V(C4O4)(OH)·3H2O (P-1) by r²SCAN with spin–orbit coupling → V orbital magnetic moment (spin quantization axis along [0.88 1 0.52]) -0.033 Bohr magnetons, V orbital magnetic moment (spin quantization axis along [0.34 −0.77 1]) -0.031 Bohr magnetons
orthorhombic Mg-Au-Zn compound Mg3AuZn2 (Cmmm, orthorhombic), 197Au Mössbauer parameters by DFT (r2SCAN) → Mössbauer quadrupole splitting of gold 0.27 mm/s, zz component of the Au electric-field-gradient tensor in its principal axis system 2.49 ×10²¹ V/m², Au-site field-gradient asymmetry parameter 0.50
monoclinic KAuI4O12 (C2, monoclinic), 197Au Mössbauer parameters by DFT (r2SCAN) → Mössbauer quadrupole splitting of gold 1.48 mm/s, zz component of the Au electric-field-gradient tensor in its principal axis system 13.8 ×10²¹ V/m², Au-site field-gradient asymmetry parameter 0.19
cubic nickel copper oxide (Ni3CuO) (Pm-3m, cubic) by DFT (r2SCAN) → bulk modulus 176 GPa